First-principles data

the gas-phase reaction SiH3OCH3 → SiH3O + CH3 was studied in r²SCAN-D4//PBE0-D3(BJ) (remark: not checked against measurements), where its reaction enthalpy at 298 K equals 354.7 kJ/mol.

Within ωB97M(2)//PBE0-D3(BJ), the gas-phase reaction Rh(EtCp)(chd) → Rh(cyclo[CH2CHCHCHCHCH])(EtCp) + H (chd: 1,3-cyclohexadiene) (remark: not checked against measurements) is found to have a reaction enthalpy at 298 K of 352.8 kJ/mol.

Within PBE0-D3(BJ), the gas-phase reaction Ge(OiPr)2 → GeH(OiPr) + Me2CO (remark: not checked against measurements) is found to have a reaction enthalpy at 298 K of 156.8 kJ/mol and a reaction entropy at 298 K and 1 bar of 181 J/(mol K).

Within ωB97M-V//ωB97X-D3(BJ), the gas-phase ligand exchange SiH(N(CH3)2)3 + Al(CH3)3 → Si(CH3)(N(CH3)2)3 + AlH(CH3)2 (remark: not checked against measurements) is found to have a reaction enthalpy at 298 K of -3.7 kJ/mol, a Gibbs energy of reaction at 100 °C and 1 bar of -2.8 kJ/mol, a Gibbs energy of reaction at 200 °C and 1 bar of -2.9 kJ/mol, a Gibbs energy of reaction at 300 °C and 1 bar of -3.1 kJ/mol and a Gibbs energy of reaction at 400 °C and 1 bar of -3.4 kJ/mol.

Within CCSD(T)//ωB97X-D3(BJ), the gas-phase metathesis AlH(CH3)2 + SiH3N(CH3)2 → AlH(N(CH3)2)(CH3) + SiH3CH3 (remark: not checked against measurements) is found to have a reaction enthalpy at 298 K of -52.3 kJ/mol.

Within CCSD(T)//PBE0-D3(BJ), the gas-phase reaction Ir(iPr-amd)(chd) + NH3 → Ir(NH2)(chd) + HiPr-amd (chd: 1,3-cyclohexadiene, iPr-amd: N,N'-diisopropylacetamidinato) (remark: not checked against measurements) is found to have a reaction enthalpy at 298 K of 106.6 kJ/mol.

Within PW6B95-D3(BJ)//ωB97X-D3(BJ), the protonolysis reaction AlCl3 + (CH3)2NNH2 → Al(CH3N(CH3)NH)Cl2 + HCl in the gas phase is found to have a reaction enthalpy at 298 K of 28.7 kJ/mol.

the gas-phase reaction SiH3(iBu) → SiH2 + isobutane was studied in r²SCAN-D4//PBE0-D3(BJ), where its reaction enthalpy at 298 K equals 236.9 kJ/mol.

Within ωB97M-V//PBE0-D3(BJ), the gas-phase reaction AlH2(dmap) → AlH2 + dmap (dmap: 1-dimethylamino-2-propoxide) (remark: not checked against measurements) is found to have a reaction enthalpy at 298 K of 584.6 kJ/mol.

the vapor-phase conversion of Rh(acac)(CO) into RhH(SiHCl2)(acac)(CO) by oxidative addition of SiH2Cl2 (acac: acetylacetonate) was studied in ωB97M-V//ωB97X-D3(BJ) (remark: this method missed its lab check on transition metals' reaction enthalpies), where its reaction enthalpy at 298 K equals -177.5 kJ/mol, its Gibbs energy of reaction at 100 °C and 1 bar equals -111.2 kJ/mol, its Gibbs energy of reaction at 200 °C and 1 bar equals -92.6 kJ/mol, its Gibbs energy of reaction at 300 °C and 1 bar equals -74.1 kJ/mol and its Gibbs energy of reaction at 400 °C and 1 bar equals -55.7 kJ/mol.

the gas-phase reaction MoOCl4 + Si(O)(OSiH3)2 → MoO(OSiCl(OSiH3)2)Cl3 (second reactant: a molecular model of a silanone, which is an Si=O; surface modeled: silica) was studied in PW6B95-D3(BJ)//ωB97X-D3(BJ) (remark: not checked against measurements; the new group bends back onto the metal, which a surface may not allow), where its reaction enthalpy at 298 K equals -306.7 kJ/mol.

Within ωB97M-V//PBE0-D3(BJ), the gas-phase reaction HfCp(NMe2)3 + HF → HfCpF(NMe2)2 + HNMe2 (remark: not checked against measurements) is found to have a reaction enthalpy at 298 K of -116.4 kJ/mol, a Gibbs energy of reaction at 298 K and 1 bar of -126 kJ/mol, a Gibbs energy of reaction at 500 K and 1 bar of -133 kJ/mol and a Gibbs energy of reaction at 700 K and 1 bar of -140 kJ/mol.

the gas-phase reaction Ni(CH2CHCH2)2 → NiH(CH2CHCH2) + CH2CCH2 was studied in ωB97M(2)//PBE0-D3(BJ) (remark: not checked against measurements), where its reaction enthalpy at 298 K equals 340.8 kJ/mol.

the gas-phase reaction GeMe3(NHMe) → GeHMe3 + HN=CH2 was studied in ωB97M-V//PBE0-D3(BJ) (remark: not checked against measurements), where its reaction enthalpy at 298 K equals 116.3 kJ/mol, its Gibbs energy of reaction at 298 K and 1 bar equals 73 kJ/mol, its Gibbs energy of reaction at 500 K and 1 bar equals 42 kJ/mol and its Gibbs energy of reaction at 700 K and 1 bar equals 12 kJ/mol.

the gas-phase reaction MoCl6 + H2O → MoCl5(OH) + HCl was studied in ωB97M(2)//PBE0-D3(BJ) (remark: not checked against measurements), where its reaction enthalpy at 298 K equals -10.0 kJ/mol.

the gas-phase reaction As(OiPr)3 → As(OH)(OiPr)2 + propene was studied in ωB97M-V//PBE0-D3(BJ) (remark: not checked against measurements), where its reaction enthalpy at 298 K equals 60.7 kJ/mol, its Gibbs energy of reaction at 298 K and 1 bar equals 5 kJ/mol, its Gibbs energy of reaction at 500 K and 1 bar equals -35 kJ/mol and its Gibbs energy of reaction at 700 K and 1 bar equals -75 kJ/mol.

the gas-phase reaction TiCp(OMe)3 → TiCpH(OMe)2 + HCHO was studied in ωB97M(2)//PBE0-D3(BJ) (remark: not checked against measurements), where its reaction enthalpy at 298 K equals 206.9 kJ/mol.

the gas-phase reaction Al(CH3CH(CH3)O)(CH3)2 + SiH3OSiOSiH3 → Al(Si(CH3)(OSiH3)2)(CH3CH(CH3)O)(CH3) (second reactant: a molecular model of a twofold Si, which is a silylene; surface modeled: silica) was studied in PW6B95-D3(BJ)//ωB97X-D3(BJ) (remark: not checked against measurements; the new group bends back onto the metal, which a surface may not allow), where its reaction enthalpy at 298 K equals -135.9 kJ/mol.

the gas-phase reaction V(NtBu)Et3 → V(NtBu)HEt2 + C2H4 was studied in CCSD(T)//PBE0-D3(BJ) (remark: not checked against measurements), where its reaction enthalpy at 298 K equals 111.2 kJ/mol.

Within r²SCAN-D4//PBE0-D3(BJ), the gas-phase reaction Ru(Me-amd)2(CO)2 → RuH(Me-amd)(CO)2 + CH3NC(CH3)NCH2 (Me-amd: N,N'-dimethylacetamidinate) (remark: not checked against measurements) is found to have a reaction enthalpy at 298 K of 199.9 kJ/mol.

Within CCSD(T)//PBE0-D3(BJ), the gas-phase reaction SiCl3N(CH3)2 → SiCl3N(CH2)(CH3) + H (remark: not checked against measurements) is found to have a reaction enthalpy at 298 K of 393.1 kJ/mol.

the gas-phase protolysis Zn(C2H5)2 + HI → Zn(C2H5)I + C2H6 was studied in PW6B95-D3(BJ)//ωB97X-D3(BJ), where its reaction enthalpy at 298 K equals -194.4 kJ/mol.

Within ωB97M-V//PBE0-D3(BJ), the gas-phase reaction SnH3(OMe) → SnH4 + HCHO (remark: not checked against measurements) is found to have a reaction enthalpy at 298 K of 96.4 kJ/mol, a Gibbs energy of reaction at 298 K and 1 bar of 59 kJ/mol, a Gibbs energy of reaction at 500 K and 1 bar of 33 kJ/mol and a Gibbs energy of reaction at 700 K and 1 bar of 7 kJ/mol.

Within ωB97M(2)//PBE0-D3(BJ), the gas-phase reaction Ag(OEt) → Ag(OH) + C2H4 (remark: not checked against measurements) is found to have a reaction enthalpy at 298 K of 55.8 kJ/mol.

Within PBE0-D3(BJ), the gas-phase reaction AlH2(iPr-amd) → AlH2(CH3) + CH3CH(CH3)NCNCH(CH3)CH3 (iPr-amd: N,N'-diisopropylacetamidinate) (remark: not checked against measurements) is found to have a reaction enthalpy at 298 K of 274.8 kJ/mol and a reaction entropy at 298 K and 1 bar of 203 J/(mol K).

the vapor-phase conversion of Ir(acac)(CO) into IrH(SiHCl2)(acac)(CO) by oxidative addition of SiH2Cl2 (acac: acetylacetonate) was studied in ωB97M-V//ωB97X-D3(BJ) (remark: this method missed its lab check on transition metals' reaction enthalpies), where its reaction enthalpy at 298 K equals -269.8 kJ/mol, its Gibbs energy of reaction at 100 °C and 1 bar equals -205.8 kJ/mol, its Gibbs energy of reaction at 200 °C and 1 bar equals -187.7 kJ/mol, its Gibbs energy of reaction at 300 °C and 1 bar equals -169.7 kJ/mol and its Gibbs energy of reaction at 400 °C and 1 bar equals -151.8 kJ/mol.

Within ωB97M(2)//PBE0-D3(BJ), the gas-phase reaction MoOI3 → MoI3 + O (remark: not checked against measurements) is found to have a reaction enthalpy at 298 K of 629.8 kJ/mol.

Within ωB97M-V//PBE0-D3(BJ), the gas-phase reaction AlBr3 + HF → AlFBr2 + HBr is found to have a reaction enthalpy at 298 K of -24.4 kJ/mol, a Gibbs energy of reaction at 298 K and 1 bar of -28 kJ/mol, a Gibbs energy of reaction at 500 K and 1 bar of -31 kJ/mol and a Gibbs energy of reaction at 700 K and 1 bar of -35 kJ/mol.

Within ωB97M-V//ωB97X-D3(BJ), the gas-phase abstraction RhCl3 + H → RhCl2 + HCl (remark: this method missed its lab check on transition metals' reaction enthalpies; a ground state's spin is unsure) is found to have a reaction enthalpy at 298 K of -244.7 kJ/mol, a Gibbs energy of reaction at 100 °C and 1 bar of -255.6 kJ/mol, a Gibbs energy of reaction at 200 °C and 1 bar of -258.2 kJ/mol, a Gibbs energy of reaction at 300 °C and 1 bar of -260.5 kJ/mol and a Gibbs energy of reaction at 400 °C and 1 bar of -262.7 kJ/mol.

Within r²SCAN-D4//PBE0-D3(BJ), the gas-phase reaction La(acac)3 + H2O → La(OH)(acac)2 + Hacac (acac: acetylacetonato) (remark: not checked against measurements) is found to have a reaction enthalpy at 298 K of 76.7 kJ/mol.

Within ωB97M-V//PBE0-D3(BJ), the gas-phase reaction CHCCHCHCCH → CHCCCCCH + H2 (remark: not checked against measurements) is found to have a reaction enthalpy at 298 K of 172.7 kJ/mol.

the gas-phase reaction CH3CH(CH3)NCHCHNC(CH2)CH3 → CH3C(CH2)NCHCHNH + CH3CHCH2 was studied in CCSD(T)//PBE0-D3(BJ) (remark: not checked against measurements), where its reaction enthalpy at 298 K equals 92.5 kJ/mol.